Simulation summary

Q: What does PBEsol on HSE06 geometries give for beryllium replacing gallium in beta-gallia (charge 0, spin 1/2, on the Ga site with 4 O at a mean 1.84 Å, about Cs symmetry, nucleus: Ga with 6 O at 1.92 to 2.09 Å, 2.09 Å from the atom with the most spin, mean of 2 alike)?
A: The CQ(⁶⁹Ga) is 16.0 MHz and the Voronoi spin population of the atom is -0.006 electrons.

Task: estimate the r2SCAN result for an O atom (bonded to 2 In and 2 Zn; 3.04 Å from the defect) at an O vacancy (charge +2; the missing O was bonded to 2 In and 1 Zn; nearest metals Zn at 2.2 Å, In at 2.6 Å, In at 2.6 Å, Zn at 2.9 Å and In at 3.1 Å) in amorphous In-Ga-Zn-O (In:Ga:Zn = 3:1:2) (remark: such values missed their lab check; a learned potential made the glass).
Answer: electric quadrupole coupling constant C_Q of the O-17 nucleus -1.83 MHz and asymmetry parameter η of the electric field gradient tensor 0.71

Q: What does ωB97M-V/SMD//B3LYP-D4 give for the aqueous-phase reaction of HF plus H3O⁺ with the gallium silicate model cluster Ga(OH)2(H2O)–OSi(OH)3 that breaks the Ga–O bond (route starting with metal binding of the new group, in 1 M pre-associated etchant with 3 extra explicit solvent waters) (remark: this method missed its lab check; the metal has fewer neighbors than in many solids, so may react far more easily than its film; the metal may hold too few waters; ωB97M-V's barriers on metals are below measured ones; forms with a further bridge, which can be much lower, were left out)?
A: The Δ‡G at 25 °C (greatest increase from the reactants or any preceding local minimum) is 45.9 kJ/mol and the log10 of the Eyring rate constant per bond (s⁻¹) at 25 °C and 1 M preassociated etchant is 4.8.

Task: estimate the rev-vdW-DF2 result for H2 adsorbed on the Ir (100) facet (remark: this method missed its lab check; some starts fell apart, so it may be short-lived).
Answer: binding energy to the surface (negative if bound) -0.05 eV

Q: What does r²SCAN + T-matrix give for an interstitial iron atom in α-gallium(III) nitride (+3 charge state with 5 unpaired e⁻) (remark: not checked against measurements; the defect's scattering is probably a little low; a charged defect's resonance can depend on the cell's size; leaves out scattering by the defect's spin or reorientation)?
A: The lowest phonon scattering resonance frequency (sharp or broad) from phase-shift analysis is 3.0 THz.

Q: What does r2SCAN give for an oxygen self-interstitial in cubic yttrium(III) oxide (total magnetic moment 0 μB for q = 0 and 1 μB for q = -1, metastable configuration at q = 0) (remark: one charge is never the lowest (negative U); this method missed its lab check)?
A: The (0/-1) charge transition level above the VBM is 1.31 eV and the (0/-1) charge transition level below the CBM is 3.36 eV.

Q: What does r2SCAN give for Na impurity at the Σ9 (114)[1-10] symmetric tilt grain boundary in body-centered cubic Mo (one segregated atom for every 0.84 nm² of boundary) (remark: only its sign was checked against measurements)?
A: The solute-induced change in the work of separation per solute atom in the Rice-Wang model, solute staying where cleavage leaves it (negative = embrittling) is -1.80 eV and the change in work of separation per unit area (solute left in its as-cleaved position) is -0.34 J m⁻².

Q: What does r2SCAN give for N-on-O substitution close to the Al2O3/Al0.25Ga0.75N(0001) heterointerface (1.7 Å into amorphous Al2O3 from interface 2 (N face, (000-1), of Al0.25Ga0.75N), site bonded to 3 Al) (remark: one site in one model; a metastable level in HSE06; includes a wider rearrangement of the stack; not converged with the cell's size; the same calculation in HSE06 missed its lab check)?
A: The defect transition level (+2/+1) above EV of Al0.25Ga0.75N is 0.52 eV.

Q: What does r²SCAN molecular dynamics give for the recoil ejection of HfF3 from the surface of initially clean a-HfO2 carrying 15.1 HF per square nanometre (14.88 eV kick of the HfF3 group as a whole away from the surface along its normal, attached through 3 Hf-F bonds, Hf 1.54 Å below the topmost atom, 1.19 nm² cell at 0 K, one trajectory, fragment = kicked atoms with any co-departing ligands, minus dropped ones) (remark: may be off, as the trajectory didn't conserve energy well; a learned potential made the glass)?
A: The E⊥ of the departing fragment at 131.8 fs is 6.58 eV, the E⊥ of the departing fragment at 154.3 fs is 5.20 eV, the E⊥ of the departing fragment at 178.3 fs is 6.00 eV and the E⊥ of the departing fragment at 200.8 fs is 4.91 eV.

Q: What does ωB97X-D3(BJ) give for the gas-phase reaction Hf(CH3O)(MeCp)2(CH3) + HOSiH2OSiH2OH → Hf(OSiH2OSiH2OH)(CH3O)(MeCp)(CH3) + MeCpH (second reactant: a molecular model of a pair of neighbouring silanols; surface modeled: silica; MeCpH: 1-methylcyclopentadiene)?
A: The H-O Mayer bond order (longer reacting bond in the second reactant) is 0.93.

Q: What does r²SCAN ΔSCF on HSE06 geometries give for a Si atom (bonded to 4 N at 1.79 to 1.88 Å and 1 Si at 2.40 Å; bonded to the added Si; 6.2 Å into the amorphous Si3N4 from the other interface) at interstitial Si (charge 0; 6.6 Å into the amorphous Si3N4 from the interface) in a stack of SiO2/Si3N4 stack (remark: atoms' shifts narrowly missed their lab check; one small model of the interface; includes a wider rearrangement of the stack; a bond of the stack has broken; the frozen core made Si's shifts 12% too large in test molecules)?
A: The Si 2p binding energy shift with respect to the same atom without the defect is -0.81 eV.

Task: estimate the HSE06 result for hafnium replacing aluminum complexed with a missing nitrogen atom in wurtzite aluminum nitride (charge 0, spin 1, about Cs symmetry, nucleus: Al with 3 N at 1.90 to 1.92 Å, 2.92 Å from the atom with the most spin, mean of 2 alike) (remark: the isotropic part lacks core polarization).
Answer: ²⁷Al principal hyperfine constant Aii (smallest in magnitude) 89.7 MHz, ²⁷Al principal hyperfine constant Aii (middle in magnitude) 91.6 MHz and largest-magnitude principal component of A(²⁷Al) 116 MHz